Calculated properties

hydrogen interstitial (H_i) in a-In-Ga-Zn-O with In:Ga:Zn = 10:1:1 by HSE06 (relaxed in HSE06) + transition-state theory with r2SCAN prefactors (remark: a learned potential made the glass; the activation energy is too high, to judge by measurements) -> standard deviation among samples of the activation energy of the defect diffusivity D, charge +1, 100 to 400 °C 0.15 eV